First-principles data

amorphous indium gallium zinc oxide with an atomic ratio of In:Ga:Zn = 1:4:1, Ga atom (bonded to 4 O; 2.79 Å from the defect) at an O vacancy holding two H (charge +2; as one H on metal and a hydroxyl; the missing O was bonded to 1 In and 2 Ga; nearest metals Ga at 1.6 Å, Ga at 2.0 Å, In at 2.6 Å, Ga at 3.2 Å and Ga at 3.3 Å) by r2SCAN (remark: not checked against measurements; a learned potential made the glass; without the cell's charged background, about 0.2 eV higher per unit of positive charge; with the core hole its sign may differ) → initial-state Ga 1s binding-energy shift (relative to its element's mean in the defect-free film) -0.10 eV, initial-state Ga 1s binding-energy shift (relative to the same atom without the defect) 0.21 eV
a-InGaZnO<sub>4</sub> model prepared by cooling at 270 K/ps, Ga atom (neighbours O at 1.83, 1.86, 1.87 and 1.88 Å; nearest metal Zn at 2.89 Å), pristine, quenched model 4 by r2SCAN (remark: not checked against measurements; a learned potential made the glass) → initial-state Ga 1s binding-energy shift (relative to its element's mean in the defect-free film) 0.15 eV
Ga<sub>2</sub>O<sub>3</sub> with an amorphous structure, Ga atom (with a share of the trapped electrons; neighbours O at 1.88, 1.96, 1.97 and 2.18 Å; nearest metal Ga at 2.41 Å; 3.43 Å from the defect) at interstitial H (charge -1; as a hydroxyl; nearest metals Ga at 2.2 Å, Ga at 2.7 Å, Ga at 3.0 Å, Ga at 3.2 Å and Ga at 3.3 Å) by r2SCAN (remark: not checked against measurements; a learned potential made the glass; metals trap two of the electrons, and in HSE06 such forms are almost never as stable as charge +1; includes a lasting rearrangement of the glass; without the cell's charged background, about 0.2 eV higher per unit of positive charge; with the core hole its sign may differ) → initial-state Ga 1s binding-energy shift (relative to its element's mean in the defect-free film) -0.45 eV, initial-state Ga 1s binding-energy shift (relative to the same atom without the defect) -0.26 eV
amorphous indium-gallium oxide (1:5 In:Ga), Ga atom (bonded to 4 O; 3.86 Å from the defect) at an O vacancy holding one H (charge -1; as H on metal; the missing O was bonded to 1 In and 3 Ga; nearest metals Ga at 1.5 Å, Ga at 2.1 Å, Ga at 2.1 Å, In at 2.3 Å and In at 3.5 Å) by r2SCAN (remark: not checked against measurements; a learned potential made the glass; metals trap two of the electrons, and in HSE06 such forms are almost never as stable as charge +1; without the cell's charged background, about 0.2 eV higher per unit of positive charge; with the core hole its sign may differ) → initial-state Ga 1s binding-energy shift (relative to its element's mean in the defect-free film) -0.23 eV, initial-state Ga 1s binding-energy shift (relative to the same atom without the defect) -0.07 eV